orthorhombic K$_{2}$LiInAs$_{2}$(110) slab (Cmce), 4.9 Å thick film
functional: PET-MAD-S 1.6 (machine-learned potential)
specific surface energy: 0.5 J/m^2

HfFeIrGa (F-43m), (110) surface, 4.3 Å film
functional: PET-OMat-S (machine-learned potential)
specific surface energy: 1.7 J/m^2

trigonal CoPdCuSn(11-20) slab (P3m1), 5.8 Å thick film
functional: PBEsol
specific surface energy: 0.5 J/m^2

W8Cr (I4/mmm), (110) surface, 13.2 Å film
functional: HISS
remark: doubtful: it includes the strain energy of another functional's geometry
specific surface energy: 4.0 J/m^2

monoclinic Pb$_{5}$SnTe$_{6}$(010) slab (C2/m), 13.6 Å thick film
functional: PBEsol
specific surface energy: 0.3 J/m^2

orthorhombic GeSiO$_{4}$(010) slab (Cmmm), 15.3 Å thick film
functional: PET-OMat-S (machine-learned potential)
specific surface energy: 0.9 J/m^2

monoclinic In$_{6}$GaBi$_{2}$(100) slab (C2/m), 9.2 Å thick film
functional: LDA
remark: doubtful: it includes the strain energy of another functional's geometry
specific surface energy: 0.5 J/m^2

monoclinic NiNbO$_{4}$(001) slab (C2/m), 18.4 Å thick film
functional: SevenNet-0 (machine-learned potential)
specific surface energy: 0.7 J/m^2

KTaO3 (C2/c), (001) surface, 10.5 Å film
functional: r2SCAN+D3(BJ)-ATM
remark: doubtful: it includes the strain energy of another functional's geometry
specific surface energy: 0.8 J/m^2

orthorhombic Na$_{3}$Sr$_{2}$CaSb$_{2}$Bi(010) slab (Amm2), 13.9 Å thick film
functional: HSE06
remark: doubtful: it includes the strain energy of another functional's geometry
specific surface energy: 0.6 J/m^2

monoclinic RbLiZnO$_{2}$(100) slab (C2/m), 14.3 Å thick film
functional: HSE03
remark: doubtful: it includes the strain energy of another functional's geometry
specific surface energy: 0.5 J/m^2

monoclinic Nb$_{2}$W$_{8}$Mo(001) slab (C2/m), 13.7 Å thick film
functional: HSE06
remark: doubtful: it includes the strain energy of another functional's geometry
specific surface energy: 4.0 J/m^2

tetragonal Pb$_{2}$FeTaO$_{6}$(100) slab (I4/m), 11.2 Å thick film
functional: r2SCAN+rVV10
remark: not the ground state; doubtful: it includes the strain energy of another functional's geometry
specific surface energy: 1.3 J/m^2

BaRhIn2 (Cmcm), (001) surface, 4.0 Å film
functional: rMS-RPBEl
remark: doubtful: it includes the strain energy of another functional's geometry
specific surface energy: 0.8 J/m^2

orthorhombic Pt$_{2}$PdB(100) slab (Cmcm), 6.7 Å thick film
functional: r2SCAN
specific surface energy: 1.6 J/m^2

Sc6As5Se (C2/m), (010) surface, 5.7 Å film
functional: LDA
remark: doubtful: it includes the strain energy of another functional's geometry
specific surface energy: 1.8 J/m^2

orthorhombic CaYPt$_{2}$(110) slab (Amm2), 10.0 Å thick film
functional: PBEsol
specific surface energy: 1.0 J/m^2

orthorhombic Sc$_{6}$IrCo$_{5}$(010) slab (Cmmm), 6.6 Å thick film
functional: vdW-DF-cx
remark: doubtful: it includes the strain energy of another functional's geometry
specific surface energy: 2.3 J/m^2

W2Rh3Zn (P4/mmm), (110) surface, 3.9 Å film
functional: r2SCAN
specific surface energy: 2.8 J/m^2

hexagonal Y$_{3}$PtIn$_{3}$Sn$_{2}$(10-10) slab (P-62m), 13.0 Å thick film
functional: PBEsol
specific surface energy: 0.8 J/m^2

Ta4W3Mo4 (C2/m), (100) surface, 14.3 Å film
functional: EAM (force field)
specific surface energy: 2.7 J/m^2

tetragonal Fe$_{4}$Co$_{3}$PtNi$_{2}$(110) slab (P4mm), 4.0 Å thick film
functional: MACE-MPA-0 (machine-learned potential)
specific surface energy: 2.0 J/m^2

tetragonal MgCu$_{2}$SiSe$_{4}$(100) slab (I-42m), 5.7 Å thick film
functional: r2SCAN
remark: doubtful: the cells may differ in a second way, such as a distortion that only some of them made, so their differences needn't come from the stated change
specific surface energy: 0.4 J/m^2

orthorhombic CuInTe$_{2}$(100) slab (Pmn2$_{1}$), 8.8 Å thick film
functional: HISS+SOC
remark: doubtful: it includes the strain energy of another functional's geometry
specific surface energy: 0.3 J/m^2